Relaxed structures from a DFT study of S on C's site next to interstitial N in SiC (P63mc); 4H polytype

They can include metastable forms, forms that only their symmetry keeps from distorting, and reference structures, such as a clean host or a free molecule. Many lattices were held, and may come from another functional. Learned potentials proposed many of the starting structures, and made any amorphous part.

A supercell with the defect (47 C, 1 N, 1 S and 48 Si atoms, charge +1), relaxed in r2SCAN:
97
Lattice="9.2337 5.3311 0 -9.2337 5.3311 0 0 5.3311 10.0772" pbc="T T T"
Si -1.551 2.664 0.006
Si -3.065 5.291 0.016
Si -0.012 5.349 0.004
Si 3.107 5.344 0.013
Si -4.598 7.992 0.011
Si 4.632 7.965 0.004
Si 1.553 2.952 0.098
Si -5.937 5.199 0.086
Si -1.602 7.878 0.081
Si 1.566 7.901 0.08
C -0.011 10.631 1.763
C -1.539 2.666 1.884
C 1.54 2.69 1.916
C -6.139 5.326 1.906
C -3.081 5.318 1.906
C -0.002 5.337 1.899
C 3.085 5.328 1.905
C 6.154 5.331 1.877
C -4.614 7.99 1.892
C -1.578 7.969 1.937
C 1.569 7.972 1.935
C 4.621 7.989 1.892
Si -0.012 1.74 2.468
Si -1.536 4.434 2.531
Si 4.628 4.438 2.518
Si -6.145 7.119 2.524
Si -0.007 7.118 2.529
Si 3.099 7.101 2.547
Si 6.161 7.102 2.518
Si -1.534 9.773 2.488
Si 1.514 9.775 2.472
Si -4.598 4.421 2.551
Si 1.537 4.467 2.559
Si -3.093 7.092 2.558
C -1.537 4.439 4.425
C 1.531 4.449 4.441
C -6.155 7.12 4.406
C -3.086 7.107 4.439
C -0.001 7.149 4.408
C 3.09 7.114 4.43
C 6.157 7.115 4.408
C -4.609 9.772 4.404
C -1.54 9.796 4.388
C 1.539 9.814 4.368
C 4.621 9.772 4.425
C 0 12.435 4.378
Si -3.075 5.332 5.048
Si 3.093 5.328 5.013
Si -0.017 5.372 5.01
Si -7.708 7.985 5.032
Si -4.622 8.003 5.045
Si -1.552 8.036 5.026
Si 4.629 8.001 5.05
Si 7.706 7.985 5.031
Si 1.55 8.058 4.979
Si -3.079 10.672 5.022
Si -0.003 10.675 5.019
Si 3.083 10.677 5.021
C -0.032 5.73 6.838
C -4.64 8.019 6.932
C 4.638 8.013 6.941
C -1.593 8.121 6.909
C 1.593 8.157 6.869
C -6.16 10.67 6.902
C -3.119 10.672 6.91
C -0.001 10.676 6.917
C 3.116 10.679 6.908
C 6.168 10.672 6.925
C 1.556 13.246 6.919
C -1.557 13.253 6.916
Si 1.601 6.396 7.237
Si -1.621 6.379 7.515
Si -0.011 8.927 7.534
Si 3.131 8.945 7.541
Si -1.579 11.502 7.547
Si -4.616 11.568 7.546
Si 4.623 11.572 7.548
Si -6.198 8.883 7.558
Si -3.124 8.932 7.553
Si 6.196 8.891 7.57
Si 1.574 11.499 7.551
Si 0 13.819 7.731
N 0.031 4.786 7.905
C -1.61 6.266 9.407
S 1.576 6.287 9.423
C -0.014 8.908 9.445
C 3.12 8.915 9.449
C -1.574 11.487 9.45
C 4.614 11.547 9.444
C -6.169 8.849 9.463
C -3.095 8.875 9.452
C 6.174 8.871 9.465
C -4.583 11.542 9.451
C 1.565 11.497 9.455
C -0.028 13.883 9.614
Si 9.02 10.409 9.766
Si 6.141 10.664 10.069

A supercell with the defect (47 C, 1 N, 1 S and 48 Si atoms, charge +1), relaxed in HSE06:
97
Lattice="9.2337 5.3311 0 -9.2337 5.3311 0 0 5.3311 10.0772" pbc="T T T"
Si -1.551 2.664 0.006
Si -3.064 5.291 0.016
Si -0.012 5.35 0.004
Si 3.107 5.344 0.013
Si -4.597 7.992 0.01
Si 4.632 7.965 0.003
Si 1.553 2.955 0.099
Si -5.936 5.198 0.087
Si -1.603 7.878 0.081
Si 1.567 7.901 0.081
C -0.012 10.631 1.757
C -1.54 2.666 1.883
C 1.54 2.69 1.917
C -6.139 5.326 1.907
C -3.081 5.318 1.906
C -0.002 5.336 1.899
C 3.084 5.327 1.905
C 6.154 5.331 1.876
C -4.614 7.99 1.892
C -1.578 7.969 1.938
C 1.569 7.972 1.936
C 4.62 7.989 1.892
Si -0.012 1.738 2.467
Si -1.536 4.434 2.531
Si 4.628 4.437 2.518
Si -6.145 7.119 2.524
Si -0.007 7.117 2.529
Si 3.099 7.1 2.548
Si 6.161 7.102 2.518
Si -1.533 9.774 2.487
Si 1.513 9.776 2.47
Si -4.598 4.421 2.551
Si 1.536 4.467 2.56
Si -3.093 7.091 2.558
C -1.537 4.439 4.425
C 1.531 4.449 4.443
C -6.155 7.12 4.406
C -3.087 7.107 4.439
C -0.001 7.148 4.41
C 3.09 7.113 4.431
C 6.157 7.115 4.408
C -4.609 9.771 4.403
C -1.539 9.796 4.387
C 1.539 9.815 4.367
C 4.621 9.772 4.426
C 0 12.434 4.377
Si -3.075 5.331 5.048
Si 3.094 5.327 5.013
Si -0.018 5.372 5.012
Si -7.709 7.984 5.032
Si -4.622 8.003 5.045
Si -1.553 8.035 5.025
Si 7.706 7.984 5.03
Si 1.549 8.058 4.978
Si -3.079 10.671 5.021
Si -0.003 10.675 5.019
Si 3.083 10.677 5.02
Si 4.629 8.001 5.05
C -0.033 5.728 6.843
C -4.641 8.019 6.932
C 4.638 8.013 6.942
C -1.594 8.122 6.909
C 1.593 8.158 6.869
C -6.16 10.67 6.902
C -3.119 10.672 6.91
C -0.001 10.677 6.918
C 3.116 10.679 6.908
C 6.168 10.672 6.925
C 1.556 13.245 6.919
C -1.557 13.253 6.916
Si 1.601 6.397 7.237
Si -1.622 6.38 7.516
Si -0.011 8.926 7.534
Si 3.131 8.946 7.541
Si -1.579 11.502 7.547
Si -4.616 11.569 7.546
Si 4.623 11.572 7.548
Si -6.199 8.883 7.558
Si -3.125 8.932 7.553
Si 6.197 8.891 7.57
Si 1.574 11.499 7.551
Si 0 13.82 7.734
N 0.036 4.789 7.907
C -1.61 6.266 9.406
S 1.577 6.289 9.423
C -0.015 8.909 9.445
C 3.12 8.915 9.449
C -1.574 11.487 9.449
C 4.614 11.547 9.444
C -6.168 8.849 9.463
C -3.095 8.875 9.452
C 6.175 8.872 9.465
C -4.583 11.543 9.451
C 1.566 11.496 9.455
C -0.028 13.883 9.615
Si 9.019 10.407 9.763
Si 6.141 10.664 10.068

A supercell with the defect (47 C, 1 N, 1 S and 48 Si atoms, charge +1), relaxed in PBEsol:
97
Lattice="9.2337 5.3311 0 -9.2337 5.3311 0 0 5.3311 10.0772" pbc="T T T"
Si -1.551 2.666 0.005
Si -3.067 5.29 0.016
Si 3.108 5.343 0.014
Si -0.012 5.351 0.003
Si -4.597 7.992 0.01
Si 4.631 7.965 0.003
Si 1.554 2.96 0.099
Si -5.937 5.199 0.086
Si -1.609 7.876 0.083
Si 1.572 7.898 0.082
C -0.011 10.631 1.75
C -1.54 2.667 1.883
C 1.539 2.689 1.92
C -6.141 5.326 1.909
C -3.082 5.319 1.906
C -0.002 5.337 1.898
C 3.084 5.326 1.906
C 6.154 5.332 1.876
C -4.613 7.99 1.891
C -1.58 7.97 1.941
C 1.571 7.971 1.939
C 4.62 7.989 1.892
Si -0.012 1.737 2.465
Si -1.536 4.435 2.531
Si 4.628 4.436 2.518
Si -6.145 7.119 2.523
Si -0.007 7.118 2.529
Si 6.161 7.103 2.517
Si -1.533 9.774 2.487
Si 1.513 9.776 2.469
Si -4.599 4.421 2.551
Si 1.536 4.467 2.561
Si -3.095 7.091 2.56
Si 3.101 7.099 2.55
C -1.537 4.439 4.424
C 1.531 4.449 4.444
C -6.154 7.12 4.405
C -3.087 7.106 4.441
C -0.001 7.148 4.411
C 3.091 7.113 4.434
C 6.157 7.115 4.406
C -4.608 9.77 4.403
C -1.538 9.797 4.386
C 1.538 9.816 4.365
C 4.621 9.772 4.426
C 0 12.434 4.374
Si -3.075 5.331 5.048
Si 3.094 5.327 5.015
Si -0.017 5.37 5.013
Si -7.708 7.983 5.03
Si -4.622 8.003 5.047
Si -1.552 8.035 5.025
Si 7.706 7.985 5.028
Si 1.549 8.058 4.978
Si -3.079 10.672 5.02
Si -0.003 10.676 5.02
Si 3.083 10.677 5.019
Si 4.63 8.001 5.052
C -0.036 5.723 6.846
C -4.642 8.02 6.933
C 4.64 8.013 6.942
C -1.594 8.126 6.907
C 1.593 8.166 6.867
C -6.157 10.666 6.904
C -3.121 10.674 6.907
C -0.002 10.679 6.917
C 3.118 10.68 6.905
C 6.167 10.671 6.926
C 1.559 13.243 6.915
C -1.559 13.255 6.912
Si 1.605 6.399 7.233
Si -1.629 6.384 7.518
Si -0.011 8.927 7.534
Si 3.134 8.947 7.542
Si -1.58 11.502 7.546
Si -4.617 11.569 7.546
Si 4.623 11.573 7.547
Si -6.2 8.883 7.559
Si -3.128 8.935 7.554
Si 6.197 8.893 7.57
Si 1.576 11.496 7.551
Si 0.002 13.806 7.734
N 0.043 4.787 7.908
C -1.61 6.267 9.407
S 1.574 6.291 9.422
C -0.017 8.91 9.443
C 3.124 8.915 9.447
C -4.582 11.544 9.448
C -1.575 11.487 9.446
C 4.614 11.547 9.443
C -6.17 8.847 9.461
C -3.096 8.874 9.451
C 6.175 8.873 9.465
C 1.566 11.494 9.453
C -0.027 13.878 9.619
Si 9.019 10.406 9.778
Si 6.141 10.664 10.069

A supercell with the defect (47 C, 1 N, 1 S and 48 Si atoms, charge +1), relaxed in RPBE:
97
Lattice="9.2337 5.3311 0 -9.2337 5.3311 0 0 5.3311 10.0772" pbc="T T T"
Si -1.551 2.666 0.006
Si -3.067 5.29 0.016
Si 3.108 5.343 0.014
Si -0.012 5.35 0.003
Si -4.597 7.992 0.01
Si 4.631 7.965 0.003
Si 1.554 2.96 0.1
Si -5.935 5.198 0.086
Si -1.609 7.877 0.083
Si 1.572 7.898 0.082
C -0.011 10.631 1.752
C -1.54 2.666 1.883
C 1.539 2.689 1.921
C -6.141 5.326 1.91
C -3.082 5.319 1.906
C -0.002 5.337 1.898
C 3.084 5.326 1.906
C 6.154 5.332 1.877
C -4.614 7.99 1.891
C -1.58 7.97 1.941
C 1.571 7.972 1.939
C 4.62 7.989 1.892
Si -0.013 1.738 2.466
Si -1.536 4.434 2.53
Si 4.628 4.437 2.519
Si -6.145 7.119 2.524
Si -0.007 7.118 2.528
Si 6.161 7.103 2.517
Si -1.533 9.774 2.488
Si 1.513 9.776 2.471
Si -4.599 4.421 2.551
Si 1.536 4.467 2.56
Si -3.095 7.091 2.56
Si 3.101 7.099 2.55
C -1.538 4.438 4.423
C 1.531 4.448 4.443
C -6.154 7.12 4.405
C -3.087 7.106 4.441
C -0.001 7.149 4.408
C 3.09 7.113 4.433
C 6.157 7.115 4.406
C -4.609 9.771 4.403
C -1.539 9.797 4.386
C 1.538 9.816 4.366
C 4.621 9.772 4.426
C 0 12.434 4.374
Si -3.075 5.331 5.048
Si 3.093 5.327 5.015
Si -0.017 5.372 5.007
Si -7.708 7.983 5.029
Si -4.622 8.003 5.046
Si -1.552 8.035 5.025
Si 7.706 7.985 5.028
Si 1.549 8.058 4.978
Si -3.079 10.672 5.021
Si -0.003 10.675 5.02
Si 3.082 10.677 5.02
Si 4.63 8 5.051
C -0.037 5.727 6.836
C -4.642 8.019 6.933
C 4.639 8.013 6.942
C -1.594 8.125 6.908
C 1.593 8.164 6.869
C -6.158 10.666 6.904
C -3.12 10.673 6.908
C -0.002 10.678 6.917
C 3.118 10.68 6.906
C 6.167 10.67 6.926
C 1.559 13.243 6.914
C -1.559 13.256 6.912
Si 1.602 6.396 7.234
Si -1.627 6.382 7.517
Si -0.011 8.926 7.535
Si 3.134 8.946 7.542
Si -1.58 11.503 7.546
Si -4.618 11.569 7.546
Si 4.624 11.573 7.548
Si -6.2 8.883 7.558
Si -3.127 8.934 7.554
Si 6.196 8.892 7.57
Si 1.575 11.496 7.55
Si 0.002 13.807 7.734
N 0.051 4.787 7.907
C -1.609 6.266 9.408
S 1.576 6.292 9.425
C -0.018 8.909 9.443
C 3.124 8.915 9.447
C -4.582 11.545 9.448
C -1.575 11.487 9.446
C 4.614 11.547 9.443
C -6.171 8.847 9.461
C -3.096 8.874 9.451
C 6.175 8.873 9.464
C 1.566 11.494 9.453
C -0.027 13.88 9.62
Si 9.02 10.409 9.784
Si 6.141 10.663 10.069
